[GGA-PBEsol] LiHFeAsO5 (P-1) (remark: not the ground state): largest single-site spin moment (m_max) = 3.979 μB
[SCAN+rVV10] Na2CrF4 (010) surface (P2_1/c, No. 14), 9.4 Å thick layer: largest single-site spin moment (m_max) = 3.720 μB
[HSE] Sr5O4 (I4/m, No. 87), substitutional W impurity at the Sr site (5-fold site), substituted fraction x = 1/20 (remark: doubtful: differences from other cells or methods may come from unequal k-meshes, smearings or other settings): largest single-site spin moment (m_max) = 2.309 μB
[rVV10] MnTeMoO6 (P2_12_12, No. 18), 2D sheet, 2-layer stack (remark: not the ground state): largest single-site spin moment (m_max) = 4.229 μB